Calculated properties

SiCl3 (C2/m) by DFT-HSE06 → calculated minimum direct energy gap 6.23 eV
Gd(SeO3)F (P21/m) by DFT-r2SCAN → magnetic moment 1.2 Bohr magnetons per atom